Calculated properties

compound  symmetry  functional  cell parameter a [angstrom]  unit cell dimension c [angstrom]  crystallographic density D_x [g/cm³]  average nearest-neighbor distance [angstrom]
Hg5SSe2Te2  R3m  DFT (PBEsol)  4.406  54.09  7.931  2.654